Computed values

Within r2SCAN, GaAl<sub>6</sub>BN<sub>8</sub> (space group No. 216) is found to have a lattice parameter along the a axis of 8.609 Å. Within r2SCAN, ordered Si<sub>0.5</sub>Ge<sub>0.4</sub>Sn<sub>0.1</sub> (space group No. 8) is found to have a lattice parameter along the a axis of 13.19 Å, a lattice parameter b of 3.983 Å and a cell length c of 9.768 Å. LuTaO<sub>4</sub> (space group No. 14) was studied in HSE06, where its lattice parameter along the a axis equals 7.502 Å, its lattice parameter b equals 5.242 Å and its cell length c equals 7.480 Å. A Te substitutional on Cl (Te<sub>Cl</sub>) in Cs<sub>2</sub>TaClBr<sub>5</sub> (space group No. 107) (sublattice concentration 1/4) was studied in r2SCAN, where its lattice parameter along the a axis equals 7.674 Å, its cell length c equals 10.86 Å, its average distance from the dopant atom to the nearest neighboring atom equals 2.560 Å and its ΔV<sub>atom</sub>/V<sub>atom</sub> equals 1.832 %. A N substitutional on O (N<sub>O</sub>) in Na<sub>2</sub>CdTiO<sub>4</sub> (space group No. 82) (sublattice concentration 1/16) was studied in r2SCAN, where its lattice parameter along the a axis equals 5.105 Å, its cell length c equals 9.271 Å, its average distance from the dopant atom to the nearest neighboring atom equals 1.934 Å and its ΔV<sub>atom</sub>/V<sub>atom</sub> equals 0.817 %. Mn substituting for Ti (6-fold site) in Ti3AlN2 (space group P63/mmc) (1 in 24) was studied in r2SCAN, where its lattice parameter along the a axis equals 2.987 Å, its cell length c equals 18.47 Å, its doped-site bond distance d<sub>avg</sub>, averaged over the 6 nearest neighbours equals 2.177 Å and its ΔV<sub>atom</sub>/V<sub>atom</sub> equals 0.350 %. Within r2SCAN, GaSb (space group No. 166) is found to have a lattice parameter along the a axis of 4.344 Å, a cell length c of 21.34 Å, a density of 5.468 g/cm³, an average nearest-neighbor distance of 2.566 Å and a closest atom–atom distance of 2.464 Å. In experiments on GaSb (zincblende, F-43m), the density is 5.6 g/cm³ (300 K). An Ir substitutional on Co (Ir<sub>Co</sub>) (site 3 of 3) in CoPd (space group No. 156) (16.7% Ir substitution) was studied in r2SCAN, where its lattice parameter along the a axis equals 2.684 Å, its cell length c equals 12.91 Å, its doped-site bond distance d<sub>avg</sub>, averaged over the 12 nearest neighbours equals 2.682 Å and its ΔV<sub>atom</sub>/V<sub>atom</sub> equals 2.325 %. Within PBEsol, Ge<sub>6</sub>S<sub>3</sub>SeTe<sub>2</sub> (space group No. 1) is found to have a lattice parameter along the a axis of 3.939 Å, a lattice parameter b of 7.272 Å and a cell length c of 10.26 Å. K<sub>3</sub>Cu<sub>3</sub>As<sub>2</sub> (space group No. 166) was studied in r2SCAN, where its lattice parameter along the a axis equals 5.739 Å and its cell length c equals 20.55 Å. A C substitutional on O (C<sub>O</sub>) (site 1 of 3) in Sr<sub>2</sub>SnO<sub>4</sub> (space group No. 138) (sublattice concentration 1/16) was studied in r2SCAN, where its lattice parameter along the a axis equals 5.839 Å, its cell length c equals 12.49 Å, its doped-site bond distance d<sub>avg</sub>, averaged over the 2 nearest neighbours equals 2.135 Å and its ΔV<sub>atom</sub>/V<sub>atom</sub> equals 2.201 %. A Br substitutional on Te (Br<sub>Te</sub>) in Zr<sub>6</sub>VTe<sub>2</sub> (space group No. 189) (25% Br substitution) was studied in r2SCAN, where its lattice parameter along the a axis equals 7.785 Å, its cell length c equals 3.673 Å, its doped-site bond distance d<sub>avg</sub>, averaged over the 9 nearest neighbours equals 3.003 Å and its ΔV<sub>atom</sub>/V<sub>atom</sub> equals -1.290 %. A Zn substitutional on Cu (Zn<sub>Cu</sub>) in ZrAuCu (space group No. 187) (sublattice concentration 1/12) was studied in r2SCAN, where its lattice parameter along the a axis equals 4.485 Å, its cell length c equals 2.922 Å, its doped-site bond distance d<sub>avg</sub>, averaged over the 11 nearest neighbours equals 2.878 Å and its ΔV<sub>atom</sub>/V<sub>atom</sub> equals 0.148 %. MgCu<sub>2</sub> (space group No. 194) was studied in r2SCAN, where its lattice parameter along the a axis equals 4.943 Å, its cell length c equals 7.967 Å, its density equals 5.965 g/cm³, its average nearest-neighbor distance equals 2.578 Å and its closest atom–atom distance equals 2.434 Å. Experimentally, MgCu2 (phase not stated) has a density of 5.8317 g/cm³ (single crystal, 80 K). Within r2SCAN, Ag substituting for V in D022 VAl3 (space group I4/mmm) (1 in 9) is found to have a lattice parameter along the a axis of 3.782 Å, a cell length c of 8.199 Å, a doped-site bond distance d<sub>avg</sub>, averaged over the 12 nearest neighbours of 2.800 Å and a ΔV<sub>atom</sub>/V<sub>atom</sub> of 1.520 %. A P substitutional on S (P<sub>S</sub>) (site 1 of 6) in Cd<sub>7</sub>HgS<sub>6</sub>Te<sub>2</sub> (space group No. 156) (sublattice concentration 1/18) was studied in r2SCAN, where its lattice parameter along the a axis equals 4.269 Å, its cell length c equals 28.07 Å, its doped-site bond distance d<sub>avg</sub>, averaged over the 4 nearest neighbours equals 2.506 Å and its ΔV<sub>atom</sub>/V<sub>atom</sub> equals -0.166 %.